DFT-PBE run on NaCl-type CeS finished: lattice constant a = 5.698 Å [experimental value: a = 5.79 Å (cubic)]